vdW-DF-C09 predicts that Ga2Al4As3N3 (P3m1, no. 156) (remark: doubtful: it includes the strain energy of another functional's geometry) has a formation energy per atom of -0.6 eV per atom.
r2SCAN+D3(BJ) predicts that Mo3ZrS7Te (Pm, no. 6) has a formation energy per atom of -1.0 eV per atom.
PBEsol gives Pb3TaTi2O9 (P-3m1, no. 164) a formation energy per atom of -2.3 eV per atom.
PBEsol predicts that In4AlP3Sb2 (Imm2, no. 44) has a formation energy per atom of -0.1 eV per atom.
SCAN gives VNi2Pb (P21/m, no. 11) (remark: doubtful: it includes the strain energy of another functional's geometry) a formation energy per atom of 0.1 eV per atom.
SevenNet-l3i5 (machine-learned potential) gives delafossite ScAgO2 (R-3m, no. 166) a formation energy per atom of -2.3 eV per atom.
r2SCAN predicts that Ra4SrTe5 (R-3m) has a formation energy per atom of -2.0 eV per atom.
OFR2 predicts that WPtS2Se2 (Pm, no. 6) (remark: doubtful: it includes the strain energy of another functional's geometry) has a formation energy per atom of -0.3 eV per atom.